Relaxed structures from a DFT study of the etch step (*N)(*O)2Si(NH2) + HF(g) + NH3(g) → (*N)(*O)2SiF + NH3(g) + NH3(g) (HF replacing NH2, with NH3 as the proton's relay) on amorphous Si2N2O with 1.7 NH2, 3.4 OH and 3.4 NH per nm²

They can include metastable forms, forms that only their symmetry keeps from distorting, and reference structures, such as a clean host or a free molecule. Many lattices were held, and may come from another functional. Learned potentials proposed many of the starting structures, and made any amorphous part.

A slab (1 F, 28 H, 39 N, 18 O and 35 Si atoms), relaxed in r2SCAN+rVV10 with the first 43 atoms held:
121
Lattice="10.922 0 0 0.0679 10.7905 0 0 0 30" pbc="T T F"
H 0.708 9.594 6
H 10.115 7.177 6.79
N 0.896 10.101 6.853
H 7.609 5.787 6.981
H 4.85 7.588 7.139
H 3.106 3.447 7.18
H 0.412 4.178 7.151
H 6.426 8.573 7.281
H 3.903 5.499 7.486
H 7.761 3.693 7.649
O 9.733 1.228 7.785
H 4.053 0.94 7.923
N 7.094 8.241 7.956
Si 10.594 10.637 7.956
N 2.712 3.195 8.079
Si 4.576 6.609 8.206
Si 7.427 6.565 8.23
Si 10.137 7.73 8.165
N 9.49 9.339 8.226
N 7.232 0.273 8.261
Si 1.631 9.395 8.302
H 3.095 9.39 8.338
N 7.762 3.069 8.437
Si 1.142 3.917 8.402
H 6.286 0.528 8.525
Si 8.35 1.501 8.583
N 0.922 7.84 8.628
Si 3.59 1.934 8.909
Si 7.85 9.495 8.861
N 6.018 6.035 9.082
N 8.939 6.819 9.06
N 0.775 10.541 9.269
N 3.588 7.161 9.469
O 0.424 2.97 9.571
N 1.164 5.246 9.554
Si 1.85 6.815 9.665
O 4.874 2.335 9.835
O 2.588 1.441 10.069
Si 8.107 3.356 10.133
N 8.503 1.684 10.305
N 9.365 4.446 10.44
Si 9.002 6.091 10.548
Si 0.161 4.258 10.594
Si 1.453 0.443 10.61
N 7.656 9.658 10.619
Si 6.158 5.465 10.726
N 6.687 3.828 10.953
Si 3.831 7.182 11.189
Si 7.773 0.537 11.261
Si 5.567 2.567 11.289
O 10.33 6.614 11.294
N 2.1 7.261 11.347
O 2.443 10.035 11.274
N 7.521 6.308 11.379
O 4.795 5.896 11.499
N 0.422 1.04 11.883
N 6.269 1.11 11.972
O 4.391 8.377 12.145
Si 1.793 8.782 12.07
N 0.123 9.111 12.093
O 4.612 3.38 12.304
N 0.421 4.021 12.319
Si 7.963 9.214 12.334
N 8.797 10.731 12.548
Si 10.416 7.64 12.562
Si 10.467 10.623 12.71
Si 0.826 2.414 12.866
Si 7.995 6.404 13.016
N 8.814 7.907 12.984
N 2.456 2.23 13.285
N 6.639 9.336 13.44
Si 5.92 0.18 13.454
Si 3.658 3.387 13.582
Si 10.755 5.068 13.704
N 0.366 6.735 13.698
N 2.3 8.682 13.719
Si 3.97 8.989 13.657
N 8.986 5.155 13.753
N 4.309 10.693 13.754
O 3.159 4.829 14.101
O 10.897 2.161 14.253
N 6.838 6.418 14.252
O 10.73 10.495 14.333
Si 3.227 1.137 14.406
O 6.598 1.031 14.702
Si 6.428 8.064 14.686
Si 1.362 7.68 14.779
N 4.352 2.446 14.867
N 4.762 8.205 14.943
O 6.806 3.733 14.981
Si 7.733 5.076 14.982
N 0.598 4.575 15.162
Si 0.321 0.915 15.28
Si 5.977 2.388 15.331
H 4.222 7.452 15.372
N 2.014 0.733 15.511
H 0.331 3.676 15.538
Si 2.237 5.02 15.471
H 10.828 9.162 15.477
N 2.343 6.689 15.783
O 0.453 8.467 15.88
O 7.315 8.405 16.027
H 2.341 0.22 16.334
H 7.774 7.627 16.387
H 3.274 3.363 16.514
N 8.325 5.421 16.543
H 9.33 5.532 16.619
O 10.53 1.056 16.689
O 2.814 4.186 16.736
H 4.614 9.628 16.71
H 2.204 6.931 16.759
H 9.608 0.666 16.93
F 6.092 2.234 16.922
H 7.938 10.105 16.859
H 7.97 4.904 17.336
N 4.223 10.34 17.327
N 8.238 0.06 17.451
H 4.888 0.23 17.504
H 7.524 0.777 17.518
H 4.033 9.888 18.216
H 8.436 10.46 18.378

A slab (1 F, 28 H, 39 N, 18 O and 35 Si atoms), relaxed in r2SCAN+rVV10 with the first 43 atoms held:
121
Lattice="10.922 0 0 0.0679 10.7905 0 0 0 30" pbc="T T F"
H 0.708 9.594 6
H 10.115 7.177 6.79
N 0.896 10.101 6.853
H 7.609 5.787 6.981
H 4.85 7.588 7.139
H 3.106 3.447 7.18
H 0.412 4.178 7.151
H 6.426 8.573 7.281
H 3.903 5.499 7.486
H 7.761 3.693 7.649
O 9.733 1.228 7.785
H 4.053 0.94 7.923
N 7.094 8.241 7.956
Si 10.594 10.637 7.956
N 2.712 3.195 8.079
Si 4.576 6.609 8.206
Si 7.427 6.565 8.23
Si 10.137 7.73 8.165
N 9.49 9.339 8.226
N 7.232 0.273 8.261
Si 1.631 9.395 8.302
H 3.095 9.39 8.338
N 7.762 3.069 8.437
Si 1.142 3.917 8.402
H 6.286 0.528 8.525
Si 8.35 1.501 8.583
N 0.922 7.84 8.628
Si 3.59 1.934 8.909
Si 7.85 9.495 8.861
N 6.018 6.035 9.082
N 8.939 6.819 9.06
N 0.775 10.541 9.269
N 3.588 7.161 9.469
O 0.424 2.97 9.571
N 1.164 5.246 9.554
Si 1.85 6.815 9.665
O 4.874 2.335 9.835
O 2.588 1.441 10.069
Si 8.107 3.356 10.133
N 8.503 1.684 10.305
N 9.365 4.446 10.44
Si 9.002 6.091 10.548
Si 0.161 4.258 10.594
Si 1.456 0.44 10.611
N 7.659 9.656 10.609
Si 6.162 5.465 10.728
N 6.687 3.828 10.952
Si 3.831 7.169 11.188
Si 7.776 0.534 11.255
Si 5.57 2.565 11.286
O 10.336 6.609 11.291
N 2.101 7.253 11.347
O 2.45 10.031 11.271
N 7.521 6.308 11.391
O 4.79 5.879 11.495
N 0.431 1.039 11.889
N 6.268 1.105 11.955
O 4.394 8.361 12.144
Si 1.803 8.777 12.068
N 0.134 9.106 12.081
O 4.612 3.355 12.316
N 0.415 4.019 12.323
Si 7.968 9.206 12.312
N 8.803 10.724 12.536
Si 10.423 7.637 12.557
Si 10.472 10.613 12.698
Si 0.821 2.416 12.875
Si 8 6.408 13.035
N 8.823 7.91 12.974
N 2.448 2.23 13.321
Si 5.913 0.166 13.418
N 6.63 9.332 13.394
Si 3.67 3.37 13.601
Si 10.733 5.068 13.717
N 0.362 6.736 13.705
N 2.311 8.667 13.717
Si 3.982 8.969 13.659
N 4.306 10.68 13.732
N 8.973 5.151 13.764
O 3.18 4.818 14.112
O 10.893 2.149 14.266
N 6.861 6.458 14.293
O 10.729 10.472 14.321
Si 3.231 1.112 14.396
O 6.6 0.987 14.679
Si 6.452 8.109 14.692
Si 1.372 7.669 14.778
N 4.362 2.414 14.887
O 6.8 3.712 14.873
Si 7.7 5.081 15.008
N 4.782 8.223 14.958
N 0.61 4.559 15.146
Si 0.311 0.892 15.264
Si 6.015 2.366 15.306
H 4.256 7.474 15.408
N 2.017 0.657 15.493
Si 2.233 5.012 15.461
H 10.815 9.119 15.535
H 0.28 3.727 15.612
N 2.355 6.676 15.787
O 0.516 8.477 15.908
O 7.408 8.495 15.966
H 7.681 9.417 16.024
H 2.279 10.729 16.184
H 3.268 3.343 16.459
N 8.089 5.293 16.637
O 10.531 0.952 16.687
O 2.815 4.16 16.725
H 2.163 6.909 16.757
H 9.777 1.573 16.915
H 8.577 6.148 16.874
N 6.312 2.228 17.043
H 8.495 4.478 17.102
H 7.476 2.324 17.195
F 8.712 2.574 17.275
H 5.988 1.356 17.452
H 5.905 3.047 17.594
H 6.134 5.191 17.842
H 4.508 4.849 17.89
N 5.421 4.589 18.256
H 5.417 4.755 19.256

A slab (1 F, 28 H, 39 N, 18 O and 35 Si atoms), relaxed in r2SCAN+rVV10 with the first 43 atoms held:
121
Lattice="10.922 0 0 0.0679 10.7905 0 0 0 30" pbc="T T F"
H 0.708 9.594 6
H 10.115 7.177 6.79
N 0.896 10.101 6.853
H 7.609 5.787 6.981
H 4.85 7.588 7.139
H 3.106 3.447 7.18
H 0.412 4.178 7.151
H 6.426 8.573 7.281
H 3.903 5.499 7.486
H 7.761 3.693 7.649
O 9.733 1.228 7.785
H 4.053 0.94 7.923
N 7.094 8.241 7.956
Si 10.594 10.637 7.956
N 2.712 3.195 8.079
Si 4.576 6.609 8.206
Si 7.427 6.565 8.23
Si 10.137 7.73 8.165
N 9.49 9.339 8.226
N 7.232 0.273 8.261
Si 1.631 9.395 8.302
H 3.095 9.39 8.338
N 7.762 3.069 8.437
Si 1.142 3.917 8.402
H 6.286 0.528 8.525
Si 8.35 1.501 8.583
N 0.922 7.84 8.628
Si 3.59 1.934 8.909
Si 7.85 9.495 8.861
N 6.018 6.035 9.082
N 8.939 6.819 9.06
N 0.775 10.541 9.269
N 3.588 7.161 9.469
O 0.424 2.97 9.571
N 1.164 5.246 9.554
Si 1.85 6.815 9.665
O 4.874 2.335 9.835
O 2.588 1.441 10.069
Si 8.107 3.356 10.133
N 8.503 1.684 10.305
N 9.365 4.446 10.44
Si 9.002 6.091 10.548
Si 0.161 4.258 10.594
Si 1.456 0.44 10.611
N 7.658 9.656 10.609
Si 6.162 5.465 10.728
N 6.687 3.828 10.953
Si 3.831 7.169 11.188
Si 7.776 0.534 11.254
Si 5.57 2.565 11.286
O 10.336 6.608 11.291
N 2.101 7.252 11.347
O 2.449 10.031 11.27
N 7.521 6.308 11.389
O 4.79 5.879 11.495
N 0.431 1.039 11.888
N 6.268 1.105 11.955
O 4.394 8.361 12.143
Si 1.802 8.777 12.067
N 0.133 9.105 12.078
O 4.612 3.354 12.317
N 0.414 4.019 12.324
Si 7.967 9.206 12.312
N 8.802 10.724 12.536
Si 10.423 7.637 12.557
Si 10.472 10.612 12.697
Si 0.821 2.416 12.876
Si 7.999 6.409 13.034
N 8.822 7.91 12.974
N 2.448 2.23 13.322
Si 5.913 0.167 13.416
N 6.629 9.332 13.394
Si 3.671 3.369 13.602
Si 10.733 5.068 13.717
N 0.362 6.736 13.706
N 2.31 8.668 13.716
Si 3.98 8.97 13.657
N 4.305 10.681 13.731
N 8.972 5.153 13.765
O 3.18 4.817 14.113
O 10.892 2.148 14.266
N 6.858 6.46 14.29
O 10.731 10.469 14.318
Si 3.23 1.112 14.397
O 6.601 0.988 14.677
Si 6.45 8.109 14.69
Si 1.373 7.669 14.778
N 4.362 2.413 14.89
O 6.797 3.716 14.874
Si 7.698 5.084 15.008
N 4.781 8.225 14.957
N 0.609 4.558 15.146
Si 0.311 0.889 15.263
Si 6.016 2.366 15.305
H 4.254 7.477 15.408
N 2.016 0.657 15.494
Si 2.232 5.011 15.462
H 10.817 9.119 15.533
H 0.273 3.732 15.618
N 2.355 6.675 15.786
O 0.519 8.48 15.907
O 7.405 8.493 15.966
H 7.69 9.411 16.016
H 2.28 10.734 16.189
H 3.263 3.339 16.459
N 8.088 5.3 16.637
O 10.525 0.944 16.684
O 2.814 4.159 16.726
H 2.169 6.91 16.757
H 9.781 1.581 16.907
H 8.568 6.16 16.875
N 6.323 2.229 17.042
H 8.504 4.488 17.096
H 7.483 2.338 17.182
F 8.727 2.597 17.246
H 6.016 1.351 17.453
H 5.912 3.043 17.598
H 6.136 5.185 17.842
H 4.512 4.845 17.901
N 5.426 4.585 18.263
H 5.427 4.756 19.261

A slab (1 F, 28 H, 39 N, 18 O and 35 Si atoms), relaxed in r2SCAN+rVV10 with the first 43 atoms held:
121
Lattice="10.922 0 0 0.0679 10.7905 0 0 0 30" pbc="T T F"
H 0.708 9.594 6
H 10.115 7.177 6.79
N 0.896 10.101 6.853
H 7.609 5.787 6.981
H 4.85 7.588 7.139
H 3.106 3.447 7.18
H 0.412 4.178 7.151
H 6.426 8.573 7.281
H 3.903 5.499 7.486
H 7.761 3.693 7.649
O 9.733 1.228 7.785
H 4.053 0.94 7.923
N 7.094 8.241 7.956
Si 10.594 10.637 7.956
N 2.712 3.195 8.079
Si 4.576 6.609 8.206
Si 7.427 6.565 8.23
Si 10.137 7.73 8.165
N 9.49 9.339 8.226
N 7.232 0.273 8.261
Si 1.631 9.395 8.302
H 3.095 9.39 8.338
N 7.762 3.069 8.437
Si 1.142 3.917 8.402
H 6.286 0.528 8.525
Si 8.35 1.501 8.583
N 0.922 7.84 8.628
Si 3.59 1.934 8.909
Si 7.85 9.495 8.861
N 6.018 6.035 9.082
N 8.939 6.819 9.06
N 0.775 10.541 9.269
N 3.588 7.161 9.469
O 0.424 2.97 9.571
N 1.164 5.246 9.554
Si 1.85 6.815 9.665
O 4.874 2.335 9.835
O 2.588 1.441 10.069
Si 8.107 3.356 10.133
N 8.503 1.684 10.305
N 9.365 4.446 10.44
Si 9.002 6.091 10.548
Si 0.161 4.258 10.594
Si 1.455 0.442 10.61
N 7.661 9.652 10.613
Si 6.162 5.465 10.729
N 6.687 3.827 10.953
Si 3.832 7.174 11.187
Si 7.776 0.53 11.252
Si 5.572 2.561 11.286
O 10.338 6.61 11.286
N 2.101 7.257 11.347
O 2.45 10.035 11.269
N 7.521 6.308 11.391
O 4.792 5.885 11.498
N 0.432 1.041 11.889
N 6.266 1.096 11.947
O 4.393 8.372 12.137
Si 1.802 8.782 12.066
N 0.133 9.111 12.082
O 4.623 3.354 12.324
N 0.423 4.019 12.321
Si 7.969 9.209 12.326
N 8.803 10.727 12.537
Si 10.426 7.639 12.552
Si 10.472 10.618 12.703
Si 0.828 2.416 12.873
Si 8.003 6.411 13.034
N 8.828 7.91 12.975
N 2.455 2.231 13.32
Si 5.925 0.171 13.426
N 6.638 9.332 13.418
Si 3.674 3.374 13.604
N 8.982 5.147 13.749
Si 10.745 5.068 13.706
N 0.366 6.736 13.697
N 2.308 8.677 13.715
Si 3.981 8.974 13.653
N 4.315 10.684 13.741
O 3.181 4.823 14.11
O 10.901 2.158 14.266
N 6.887 6.462 14.311
O 10.735 10.484 14.325
Si 3.238 1.116 14.401
O 6.614 1.03 14.648
Si 6.444 8.111 14.713
Si 1.367 7.677 14.772
N 4.359 2.424 14.899
O 6.784 3.747 14.949
N 4.77 8.206 14.941
Si 7.736 5.079 15.007
N 0.608 4.569 15.149
Si 0.319 0.902 15.268
Si 6.012 2.371 15.319
H 4.235 7.466 15.394
N 2.024 0.662 15.496
Si 2.235 5.022 15.459
H 10.796 9.124 15.523
H 0.296 3.716 15.588
N 2.349 6.686 15.784
O 0.485 8.469 15.895
O 7.319 8.586 16.012
H 2.289 10.747 16.198
H 3.272 3.355 16.453
N 8.247 5.294 16.616
H 7.661 7.884 16.573
O 10.569 0.992 16.702
O 2.823 4.175 16.723
H 9.051 5.905 16.722
H 2.167 6.922 16.755
H 9.781 1.564 16.923
N 6.305 2.171 17.05
H 8.462 4.405 17.085
H 7.474 2.284 17.208
F 8.687 2.572 17.307
H 6.004 1.274 17.42
H 5.896 2.964 17.618
H 4.55 4.854 17.855
H 6.17 5.203 17.884
N 5.448 4.588 18.255
H 5.398 4.747 19.255

A slab (1 F, 28 H, 39 N, 18 O and 35 Si atoms), relaxed in r2SCAN+rVV10 with the first 43 atoms held:
121
Lattice="10.922 0 0 0.0679 10.7905 0 0 0 30" pbc="T T F"
H 0.708 9.594 6
H 10.115 7.177 6.79
N 0.896 10.101 6.853
H 7.609 5.787 6.981
H 4.85 7.588 7.139
H 3.106 3.447 7.18
H 0.412 4.178 7.151
H 6.426 8.573 7.281
H 3.903 5.499 7.486
H 7.761 3.693 7.649
O 9.733 1.228 7.785
H 4.053 0.94 7.923
N 7.094 8.241 7.956
Si 10.594 10.637 7.956
N 2.712 3.195 8.079
Si 4.576 6.609 8.206
Si 7.427 6.565 8.23
Si 10.137 7.73 8.165
N 9.49 9.339 8.226
N 7.232 0.273 8.261
Si 1.631 9.395 8.302
H 3.095 9.39 8.338
N 7.762 3.069 8.437
Si 1.142 3.917 8.402
H 6.286 0.528 8.525
Si 8.35 1.501 8.583
N 0.922 7.84 8.628
Si 3.59 1.934 8.909
Si 7.85 9.495 8.861
N 6.018 6.035 9.082
N 8.939 6.819 9.06
N 0.775 10.541 9.269
N 3.588 7.161 9.469
O 0.424 2.97 9.571
N 1.164 5.246 9.554
Si 1.85 6.815 9.665
O 4.874 2.335 9.835
O 2.588 1.441 10.069
Si 8.107 3.356 10.133
N 8.503 1.684 10.305
N 9.365 4.446 10.44
Si 9.002 6.091 10.548
Si 0.161 4.258 10.594
Si 1.452 0.444 10.609
N 7.656 9.659 10.623
Si 6.16 5.466 10.727
N 6.688 3.829 10.953
Si 3.834 7.181 11.186
Si 7.771 0.539 11.264
Si 5.568 2.568 11.29
O 10.334 6.622 11.286
N 2.102 7.264 11.346
O 2.443 10.04 11.277
N 7.521 6.313 11.379
O 4.795 5.894 11.498
N 0.418 1.041 11.885
N 6.274 1.115 11.984
O 4.404 8.379 12.134
Si 1.798 8.784 12.071
N 0.128 9.116 12.11
O 4.596 3.381 12.285
N 0.428 4.025 12.314
Si 7.961 9.212 12.341
Si 10.418 7.639 12.56
N 8.794 10.733 12.554
Si 10.464 10.626 12.711
Si 0.827 2.422 12.854
Si 7.999 6.401 13.019
N 8.818 7.906 12.984
N 2.451 2.226 13.278
Si 5.93 0.187 13.471
N 6.655 9.338 13.473
Si 3.657 3.386 13.572
Si 3.987 8.978 13.65
N 8.99 5.146 13.722
Si 10.748 5.069 13.699
N 0.372 6.735 13.694
N 2.315 8.675 13.715
N 4.319 10.684 13.741
O 3.15 4.828 14.085
O 10.905 2.18 14.253
N 6.858 6.41 14.268
O 10.704 10.519 14.35
Si 3.241 1.128 14.371
O 6.586 1.031 14.735
Si 6.425 8.046 14.709
N 4.34 2.436 14.849
Si 1.376 7.669 14.769
O 6.818 3.688 14.875
N 4.761 8.193 14.939
Si 7.735 5.026 14.966
N 0.594 4.582 15.154
Si 0.342 0.943 15.262
Si 5.954 2.406 15.409
H 4.21 7.464 15.392
H 10.886 9.195 15.401
N 2.032 0.674 15.47
Si 2.233 5.011 15.459
H 0.284 3.728 15.592
N 2.344 6.678 15.786
O 0.479 8.501 15.852
H 7.637 0.119 16.07
O 7.299 8.369 16.069
H 2.244 0.002 16.2
H 3.317 3.355 16.365
H 7.629 7.559 16.488
N 8.301 5.277 16.551
H 9.226 5.696 16.589
O 10.595 1.054 16.7
O 2.819 4.126 16.689
H 2.199 6.918 16.761
N 7.985 0.05 17.035
H 9.897 1.745 16.982
H 8.892 10.267 17.043
N 5.964 2.284 17.102
H 8.324 4.435 17.129
H 8.226 1.049 17.353
F 8.723 2.457 17.445
H 5.143 2.588 17.605
H 6.819 2.554 17.582
H 7.32 10.402 17.582

A slab (1 F, 22 H, 37 N, 18 O and 35 Si atoms), relaxed in r2SCAN+rVV10 with the first 43 atoms held:
113
Lattice="10.922 0 0 0.0679 10.7905 0 0 0 30" pbc="T T F"
H 0.708 9.594 6
H 10.115 7.177 6.79
N 0.896 10.101 6.853
H 7.609 5.787 6.981
H 4.85 7.588 7.139
H 3.106 3.447 7.18
H 0.412 4.178 7.151
H 6.426 8.573 7.281
H 3.903 5.499 7.486
H 7.761 3.693 7.649
O 9.733 1.228 7.785
H 4.053 0.94 7.923
N 7.094 8.241 7.956
Si 10.594 10.637 7.956
N 2.712 3.195 8.079
Si 4.576 6.609 8.206
Si 7.427 6.565 8.23
Si 10.137 7.73 8.165
N 9.49 9.339 8.226
N 7.232 0.273 8.261
Si 1.631 9.395 8.302
H 3.095 9.39 8.338
N 7.762 3.069 8.437
Si 1.142 3.917 8.402
H 6.286 0.528 8.525
Si 8.35 1.501 8.583
N 0.922 7.84 8.628
Si 3.59 1.934 8.909
Si 7.85 9.495 8.861
N 6.018 6.035 9.082
N 8.939 6.819 9.06
N 0.775 10.541 9.269
N 3.588 7.161 9.469
O 0.424 2.97 9.571
N 1.164 5.246 9.554
Si 1.85 6.815 9.665
O 4.874 2.335 9.835
O 2.588 1.441 10.069
Si 8.107 3.356 10.133
N 8.503 1.684 10.305
N 9.365 4.446 10.44
Si 9.002 6.091 10.548
Si 0.161 4.258 10.594
Si 1.457 0.44 10.607
N 7.652 9.656 10.613
Si 6.161 5.465 10.728
N 6.686 3.827 10.955
Si 3.834 7.177 11.189
Si 7.765 0.535 11.252
Si 5.567 2.564 11.291
O 10.337 6.605 11.29
N 2.103 7.257 11.348
O 2.451 10.037 11.271
N 7.522 6.308 11.385
O 4.794 5.888 11.498
N 0.429 1.042 11.881
N 6.264 1.104 11.963
O 4.392 8.375 12.142
Si 1.805 8.781 12.067
N 0.133 9.107 12.064
O 4.605 3.358 12.314
N 0.421 4.018 12.323
Si 7.958 9.213 12.328
Si 10.421 7.641 12.549
N 8.798 10.731 12.534
Si 10.465 10.612 12.673
Si 0.827 2.414 12.869
Si 7.996 6.414 13.027
N 8.822 7.913 12.971
N 2.448 2.225 13.325
N 6.638 9.341 13.433
Si 5.926 0.183 13.454
Si 3.665 3.376 13.602
Si 10.75 5.077 13.706
N 0.365 6.744 13.698
N 2.307 8.685 13.718
Si 3.985 8.978 13.663
N 8.987 5.159 13.754
N 4.313 10.69 13.76
O 3.169 4.822 14.108
O 10.901 2.145 14.268
N 6.859 6.442 14.278
O 10.728 10.464 14.298
Si 3.239 1.126 14.418
O 6.612 1.05 14.678
Si 6.447 8.095 14.716
Si 1.371 7.678 14.775
N 4.351 2.432 14.894
O 6.777 3.747 14.932
N 4.775 8.21 14.949
Si 7.729 5.073 14.987
Si 0.328 0.867 15.231
N 0.602 4.577 15.155
Si 5.991 2.39 15.341
H 4.243 7.472 15.407
N 2.012 0.681 15.522
H 0.328 3.685 15.54
Si 2.24 5.019 15.473
H 10.767 9.088 15.507
N 2.347 6.686 15.779
O 0.485 8.474 15.894
O 7.363 8.499 16.006
H 2.288 10.781 16.237
H 3.342 3.401 16.505
H 7.777 7.749 16.453
N 8.32 5.32 16.557
H 9.556 0.743 16.674
O 10.498 0.939 16.659
O 2.797 4.169 16.735
H 9.308 5.514 16.665
H 2.218 6.929 16.757
F 6.147 2.263 16.916
H 7.966 4.782 17.335

A slab (1 F, 28 H, 39 N, 18 O and 35 Si atoms), relaxed in r2SCAN+rVV10 with the first 43 atoms held:
121
Lattice="10.922 0 0 0.0679 10.7905 0 0 0 30" pbc="T T F"
H 0.708 9.594 6
H 10.115 7.177 6.79
N 0.896 10.101 6.853
H 7.609 5.787 6.981
H 4.85 7.588 7.139
H 3.106 3.447 7.18
H 0.412 4.178 7.151
H 6.426 8.573 7.281
H 3.903 5.499 7.486
H 7.761 3.693 7.649
O 9.733 1.228 7.785
H 4.053 0.94 7.923
N 7.094 8.241 7.956
Si 10.594 10.637 7.956
N 2.712 3.195 8.079
Si 4.576 6.609 8.206
Si 7.427 6.565 8.23
Si 10.137 7.73 8.165
N 9.49 9.339 8.226
N 7.232 0.273 8.261
Si 1.631 9.395 8.302
H 3.095 9.39 8.338
N 7.762 3.069 8.437
Si 1.142 3.917 8.402
H 6.286 0.528 8.525
Si 8.35 1.501 8.583
N 0.922 7.84 8.628
Si 3.59 1.934 8.909
Si 7.85 9.495 8.861
N 6.018 6.035 9.082
N 8.939 6.819 9.06
N 0.775 10.541 9.269
N 3.588 7.161 9.469
O 0.424 2.97 9.571
N 1.164 5.246 9.554
Si 1.85 6.815 9.665
O 4.874 2.335 9.835
O 2.588 1.441 10.069
Si 8.107 3.356 10.133
N 8.503 1.684 10.305
N 9.365 4.446 10.44
Si 9.002 6.091 10.548
Si 0.161 4.258 10.594
Si 1.455 0.44 10.611
N 7.659 9.659 10.612
Si 6.163 5.467 10.728
N 6.687 3.83 10.954
Si 3.829 7.171 11.191
Si 7.771 0.54 11.262
Si 5.565 2.571 11.29
O 10.328 6.625 11.288
N 2.1 7.259 11.347
O 2.447 10.034 11.279
N 7.524 6.313 11.39
O 4.795 5.886 11.496
N 0.42 1.039 11.878
N 6.266 1.112 11.972
Si 1.802 8.779 12.077
N 0.132 9.11 12.099
O 4.39 8.352 12.165
O 4.59 3.371 12.292
N 0.419 4.026 12.315
Si 7.964 9.208 12.315
N 8.795 10.725 12.545
Si 10.425 7.637 12.563
Si 10.467 10.622 12.701
Si 0.811 2.42 12.862
Si 8.011 6.403 13.029
N 8.822 7.915 13
N 2.438 2.225 13.289
Si 5.905 0.172 13.441
N 6.622 9.327 13.395
Si 3.649 3.376 13.579
Si 10.748 5.055 13.72
N 0.37 6.724 13.692
N 2.308 8.663 13.729
Si 3.976 8.972 13.674
N 4.293 10.678 13.737
N 8.985 5.155 13.764
O 3.154 4.821 14.095
O 10.863 2.158 14.23
N 6.853 6.44 14.272
O 10.717 10.489 14.332
Si 3.216 1.124 14.381
O 6.56 0.976 14.724
O 6.829 3.654 14.703
Si 6.436 8.088 14.666
Si 1.368 7.65 14.778
N 4.344 2.419 14.854
Si 7.675 5.03 14.96
N 4.789 8.24 14.99
N 0.628 4.535 15.136
Si 0.287 0.937 15.263
Si 5.992 2.397 15.307
H 4.262 7.487 15.436
H 10.929 9.223 15.379
N 1.996 0.698 15.488
Si 2.239 5 15.473
H 0.15 3.954 15.821
N 2.348 6.674 15.793
H 8.327 8.279 15.789
O 0.45 8.485 15.845
O 7.401 8.502 15.963
H 2.19 0.001 16.199
H 3.31 3.359 16.444
O 10.433 1.025 16.644
N 7.997 5.149 16.617
O 2.854 4.168 16.726
H 7.752 10.186 16.716
H 2.207 6.911 16.77
H 9.05 0.455 16.96
H 10.193 2.201 17.022
N 6.255 2.409 17.016
H 8.697 4.498 16.99
H 8.14 6.075 16.996
H 7.424 0.991 17.244
N 8.063 0.159 17.296
F 9.943 3.228 17.278
H 6.673 3.28 17.343
H 5.451 2.201 17.597
H 8.198 10.629 18.257

A slab (1 F, 28 H, 39 N, 18 O and 35 Si atoms), relaxed in r2SCAN+rVV10 with the first 43 atoms held:
121
Lattice="10.922 0 0 0.0679 10.7905 0 0 0 30" pbc="T T F"
H 0.708 9.594 6
H 10.115 7.177 6.79
N 0.896 10.101 6.853
H 7.609 5.787 6.981
H 4.85 7.588 7.139
H 3.106 3.447 7.18
H 0.412 4.178 7.151
H 6.426 8.573 7.281
H 3.903 5.499 7.486
H 7.761 3.693 7.649
O 9.733 1.228 7.785
H 4.053 0.94 7.923
N 7.094 8.241 7.956
Si 10.594 10.637 7.956
N 2.712 3.195 8.079
Si 4.576 6.609 8.206
Si 7.427 6.565 8.23
Si 10.137 7.73 8.165
N 9.49 9.339 8.226
N 7.232 0.273 8.261
Si 1.631 9.395 8.302
H 3.095 9.39 8.338
N 7.762 3.069 8.437
Si 1.142 3.917 8.402
H 6.286 0.528 8.525
Si 8.35 1.501 8.583
N 0.922 7.84 8.628
Si 3.59 1.934 8.909
Si 7.85 9.495 8.861
N 6.018 6.035 9.082
N 8.939 6.819 9.06
N 0.775 10.541 9.269
N 3.588 7.161 9.469
O 0.424 2.97 9.571
N 1.164 5.246 9.554
Si 1.85 6.815 9.665
O 4.874 2.335 9.835
O 2.588 1.441 10.069
Si 8.107 3.356 10.133
N 8.503 1.684 10.305
N 9.365 4.446 10.44
Si 9.002 6.091 10.548
Si 0.161 4.258 10.594
Si 1.452 0.443 10.609
N 7.651 9.662 10.62
Si 6.161 5.466 10.727
N 6.688 3.83 10.953
Si 3.835 7.181 11.187
Si 7.77 0.542 11.266
Si 5.568 2.569 11.29
O 10.335 6.616 11.286
N 2.104 7.262 11.346
O 2.446 10.04 11.278
N 7.52 6.313 11.382
O 4.796 5.894 11.498
N 0.414 1.039 11.878
N 6.278 1.123 11.993
O 4.405 8.375 12.14
Si 1.801 8.783 12.07
N 0.131 9.111 12.091
O 4.588 3.382 12.276
N 0.42 4.021 12.316
Si 7.962 9.216 12.335
N 8.797 10.732 12.548
Si 10.42 7.64 12.555
Si 10.465 10.619 12.702
Si 0.815 2.415 12.856
Si 8.001 6.407 13.022
N 8.82 7.911 12.978
N 2.441 2.222 13.271
Si 5.935 0.199 13.485
N 6.652 9.347 13.459
Si 3.646 3.384 13.559
N 8.984 5.147 13.725
Si 10.743 5.069 13.698
N 0.366 6.736 13.696
N 2.316 8.673 13.716
Si 3.989 8.982 13.654
N 4.32 10.686 13.741
O 3.137 4.828 14.068
O 10.899 2.162 14.257
N 6.869 6.431 14.283
O 10.722 10.49 14.33
Si 3.234 1.127 14.366
Si 6.437 8.072 14.695
O 6.572 1.033 14.76
N 4.327 2.441 14.84
Si 1.376 7.667 14.77
O 6.79 3.71 14.89
Si 7.732 5.033 14.971
N 4.774 8.211 14.951
N 0.589 4.577 15.152
Si 0.332 0.91 15.257
Si 5.941 2.409 15.4
Si 2.23 5.007 15.448
H 4.234 7.468 15.395
N 2.028 0.664 15.466
H 10.849 9.157 15.464
H 0.292 3.706 15.567
N 2.35 6.672 15.779
O 0.489 8.478 15.877
O 7.349 8.441 16.03
H 2.307 10.762 16.176
H 3.285 3.327 16.334
H 7.717 7.652 16.456
N 8.309 5.267 16.556
H 9.241 5.671 16.591
O 10.587 1.002 16.696
O 2.824 4.117 16.672
H 2.198 6.908 16.755
H 7.774 10.119 16.76
H 9.832 1.646 16.908
N 5.885 2.306 17.113
H 8.328 4.413 17.115
H 8.151 0.958 17.347
F 8.623 2.353 17.278
N 7.597 0.04 17.496
H 6.62 0.361 17.506
H 5.088 2.758 17.544
H 6.747 2.598 17.57
H 7.913 10.418 18.389
